{"compound": "Pt5InP", "space_group": "#123", "system": "-0.5% biaxial strain parallel to (110)", "method": "DFT (PBE)", "cell volume per atom [Å3/atom]": 16.0}